compound & symmetry & case & functional & remark & result \\
\hline
rock-salt scandium monosulfide & Fm3̄m, no. 225 & substitutional bismuth on the scandium site, 1 in every 27 substituted & hybrid DFT (HSE06) & doubtful: the cell isn't fully relaxed & D(E) averaged from about 0.4 eV below to about 0.4 eV above EF 0.279 states/eV per atom \\
CaIn2SnTe4 & P2/m & - & DFT (r2SCAN) & - & D(E) averaged from about 0.4 eV below to about 0.4 eV above EF 0.421 states/eV per atom \\
BaMgAg & I4/mmm, no. 139 & neutral native magnesium interstitial, 30-atom simulation cell & hybrid DFT (HSE06) & - & D(E) averaged from about 0.4 eV below to about 0.4 eV above EF 0.651 states/eV per atom \\
La6Ir2CoAu & R3 & Ag substituting for Ir (next to 1 Au and 6 La), 1 in 6 & r²SCAN+SOC & - & D(E) averaged from about 0.4 eV below to about 0.4 eV above EF 0.854 states/eV per atom \\
Cu3SbSe4 & I-42m & Ir substituting for Sb, 1 in 4 & vdW-DF-cx & - & D(E) averaged from about 0.4 eV below to about 0.4 eV above EF 0.386 states/eV per atom \\
Sc₄Si₃ & I4̄3d, no. 220 & neutral boron interstitial, 28-atom simulation cell & hybrid DFT (HSE06) & - & D(E) averaged from about 0.4 eV below to about 0.4 eV above EF 0.265 states/eV per atom \\
ordered Ta₀.₇₅Nb₀.₂₅Zn₃ & P6̄m2, no. 187 & - & hybrid DFT (HSE06) & - & D(E) averaged from about 0.4 eV below to about 0.4 eV above EF 0.432 states/eV per atom; mixing energy relative to TaZn₃ and NbZn₃ in the P6̄m2 structure 0.429 meV per atom \\
SnGe₄Si₉ & R3m, no. 160 & neutral silicon vacancy (site 8 of 9), 42-atom simulation cell & DFT (r2SCAN) & - & D(E) averaged from about 0.4 eV below to about 0.4 eV above EF 0.121 states/eV per atom \\